First-principles data

CuPtTi in Cmcm
functional: DFT (r2SCAN)
perceptual lightness L*: 77
a* (CIELAB colour): 1
CIELAB b*: 0.00
CIELAB chroma C*: 1